Calculated properties

According to r²SCAN, LiCu3AlSbO6 in C2 has a net moment of 0.00 μB/atom. At the r²SCAN level, MnCo2Si2 in P-3m1, trigonal shows a net moment of 0.00 μB/atom.